{"compound": "TiCoRhBe", "space_group": "F-43m", "method": "r²SCAN", "magnetization M [μB per atom]": 0.0}